crystal; system; method; remark; result
the reaction WF6* + AlH2* → WF5* + AlH2F* on W(110); -; harmonic transition-state theory on r2SCAN+rVV10//rev-vdW-DF2; "the same calculation in rev-vdW-DF2 missed its lab check on barriers; the path may rise further; only an estimate, as no saddle converged"; log10 of the reverse rate coefficient in s⁻¹ per surface site at 300 °C, for unit coverages of the reacting species -26.6
elementary step CH3O* → CH3* + O* at the Al/Ru-terminated (110) surface of RuAl; -; RPBE//rev-vdW-DF2; not checked against measurements; surface reaction energy ΔE, each adsorbate in its own cell -0.47 eV
(-111)-oriented hydroxylated monoclinic HfO2 with 2.3 terminal OH per nm² and 2.3 bridging OH per nm²; recoil ejection of H from the surface, kick along the outward normal to the H atom, which has 1 H-O bond to the surface and is outermost, 1.31 nm² cell at 0 K, one trajectory after a recoil of 5.892 eV; r2SCAN molecular dynamics; -; "m(H) within the atomic spheres at t = 1.69 fs 0.00 μ_B; m(H) within the atomic spheres at t = 3.93 fs 0.00 μ_B; m(H) within the atomic spheres at t = 8.69 fs 0.33 μ_B; m(H) within the atomic spheres at t = 16.61 fs 0.38 μ_B; m(H) within the atomic spheres at t = 24.5 fs 0.38 μ_B"
a-In-Zn-O (cation ratio In:Zn = 1:5); "O atom (bonded to 1 In and 3 Zn; 3.19 Å from the defect) at an O vacancy (charge 0; the missing O was bonded to 1 In and 3 Zn; nearest metals Zn at 1.5 Å, Zn at 2.0 Å, Zn at 2.4 Å, In at 2.5 Å and Zn at 3.1 Å)"; HSE06 on r2SCAN geometries; "such values missed their lab check; a learned potential made the glass"; ¹⁷O QCC (C_Q) 1.69 MHz
amorphous 1:4:1 indium-gallium-zinc oxide; "Ga atom (bonded to 5 O; to 4 O without the defect; 3.86 Å from the defect) at an O vacancy holding one H (charge -1; as H on metal; the missing O was bonded to 3 Ga; nearest metals Ga at 1.5 Å, Ga at 2.1 Å, Ga at 2.4 Å, Ga at 3.7 Å and Ga at 3.8 Å)"; r2SCAN; "not checked against measurements; a learned potential made the glass; metals trap two of the electrons, and in HSE06 such forms are almost never as stable as charge +1; without the cell's charged background, about 0.2 eV higher per unit of positive charge; with the core hole its sign may differ"; "Ga 1s BE shift (initial state only) vs. mean Ga BE of the defect-free film 0.07 eV; change in the atom's initial-state Ga 1s binding energy on introducing the defect 0.18 eV"
a Si vacancy with 2 N in place of 2 C beside it near the interface of SiO2 on the polar faces of 4H-SiC; 3.2 Å into the 4H-SiC from interface 1, the Si face, (0001), of 4H-SiC against SiO2; HSE06; "one site in one model; this method missed its lab check"; isotropic C-13 hyperfine parameter of the atom with the largest spin population, charge -1 107.1 MHz
reaction Ir(MeCp)(cod)* → Ir(cyclo[CCH2CH2CHCHCH2CH2CH])(MeCp)* + H* on Ir(100); cod: 1,5-cyclooctadiene; rev-vdW-DF2; this method missed its lab check; "activation energy (E_a) relative to the adsorbed reactant state 0.65 eV; transition-state level on the energy profile, with the gas-phase reactant as zero -1.06 eV"
the second intermediate in the aqueous oxidation of the Si-Si bond of SiH2(SiH3)-SiH3 (a cluster model of silicon) by HO2⁻; "no further explicit waters, etchant at 1 mol/L, multistep oxidation; at this point: adduct"; ωB97M-V/SMD//B3LYP-D4; -; "Si–Si(leaving group) Wiberg bond index 0.96; IAO-derived charge of the silicon center 0.42 e; IAO atomic charge on the departing Si atom 0.33 e; Si-O Wiberg bond order (new bond) 0.38"